Computed values

CuMn3Ra2As3Te (P4/nmm, #129)
functional: r2SCAN meta-GGA
density ρ: 6.86 g/cm^3
E_hull (compound itself excluded from the hull): 63 meV atom⁻¹
cohesive energy (E_coh): 3.64 eV/atom

MoLuO3 (Cmcm, #63)
functional: r2SCAN meta-GGA
density ρ: 8.49 g/cm^3
E_hull (compound itself excluded from the hull): 147 meV atom⁻¹
cohesive energy (E_coh): 6.45 eV/atom

La5Cr5O14 (C2/c)
functional: HSE06 hybrid DFT
density ρ: 6.72 g/cm^3
E_hull (compound itself excluded from the hull): 36 meV atom⁻¹

Ag2TiSnO6 (C2)
functional: r2SCAN+rVV10
density ρ: 5.45 g/cm^3
E_hull (compound itself excluded from the hull): 233 meV atom⁻¹
cohesive energy (E_coh): 4.62 eV/atom